GGA-PBEsol gives B₄HfNi₄Zr (Cmmm) a DOS within ~0.4 eV of E_F of 0.550 states/eV per atom, a VRH shear modulus G of 158.5 GPa, an E_VRH of 393.7 GPa, a maximum zone-centre phonon frequency ω_max of the modelled cell of 704.9 cm-1, a ΔH_mix relative to HfNi₂B₂ (I4/mmm) and ZrNi₂B₂ (I4/mmm) of 0.309 meV/atom and a Poisson's ratio (Hill) of 0.242. r²SCAN predicts that InSnZn₄Zr₆ (I4/mmm) has a DOS within ~0.4 eV of E_F of 0.722 states/eV per atom, a maximum zone-centre phonon frequency ω_max of the modelled cell of 235.9 cm-1 and a ΔH_mix relative to Zr₃Zn₂In (P4/mmm) and Zr₃Zn₂Sn (P4/mmm) of -10.65 meV/atom. r²SCAN gives AgAu₃ (Fmmm) a DOS within ~0.4 eV of E_F of 0.272 states/eV per atom. GGA-PBEsol gives CSc₈Si₅ (I4̄) a DOS within ~0.4 eV of E_F of 0.503 states/eV per atom. DFT-LDA gives AlB₂ (P6/mmm) a DOS within ~0.4 eV of E_F of 0.126 states/eV per atom. LAK gives Al₃CuPtRu (I4/mmm) a DOS within ~0.4 eV of E_F of 0.219 states/eV per atom. HSE predicts that Y₃Zn (P4/mmm) has a DOS within ~0.4 eV of E_F of 0.988 states/eV per atom. r²SCAN predicts that ordered Ba₂Sb₀.₅P₀.₅ (Cmcm) (remark: doubtful) has a DOS within ~0.4 eV of E_F of 0.482 states/eV per atom. GGA-PBEsol predicts that Hg₇S₂Se₂Te₃ (C2/m) has a DOS within ~0.4 eV of E_F of 0.416 states/eV per atom. BEEF-vdW predicts that Ag₄PdPtY₆ (I4/mmm) has a DOS within ~0.4 eV of E_F of 0.802 states/eV per atom, a maximum zone-centre phonon frequency ω_max of the modelled cell of 162.6 cm-1 and a ΔH_mix relative to Y₃PdAg₂ (P4/mmm) and Y₃PtAg₂ (P4/mmm) of -2.134 meV/atom. MS-PBEl predicts that FeIn₂Mn (P4/mmm) has a DOS within ~0.4 eV of E_F of 0.394 states/eV per atom, a degree of spin polarisation around E_F of -10.77 % and a highest spin magnetic moment among all atomic sites of 3.536 Bohr magnetons. r2SCAN+D3(BJ) predicts that HfNb₇Ta (Cm) has a DOS within ~0.4 eV of E_F of 1.314 states/eV per atom and a ΔH_mix relative to Ta₂Nb₇ (C2/m) and Hf₂Nb₇ (C2/m) of 6.613 meV/atom.